formula	space group	system	measured	method	remark	result
rutile-type rhodium dioxide	-	-	-	r2SCAN	the magnetic order is undecided	net magnetization 0.24 Bohr magnetons per atom
La3Ni2B2N3	I4/mmm	-	density 6.942 g/cm³ (tetragonal, calculated from X-ray cell)	r2SCAN	-	density 7.06 g/cm3; energy of cohesion 5.93 eV atom⁻¹; N(EF) 0.346 per eV per atom
rhodium sesquioxide(II)	-	-	-	r2SCAN	-	r2SCAN electronic dielectric constant 14.79
Ir1 P1 S1	#31	temperature: 300	-	Boltzmann equation in PET-MAD, on a structure that the potential relaxed and DFT didn't	-	average lattice thermal conductivity at room temperature from the Boltzmann transport equation with a machine-learned potential 51.98 W/(m·K); largest eigenvalue of the κl tensor at room temperature (MLIP + BTE) 62.72 W/(m·K); min. principal κL (300 K, BTE, MLIP) 41.81 W/(m·K); max/min LTC anisotropy at room temperature (MLIP-BTE) 1.50; isotopically pure mean κL at room temperature (MLIP, BTE) 52.86 W/(m·K); average fractional linewidth Γ/ω at room temperature from the phonon BTE with an ML potential 0.28 %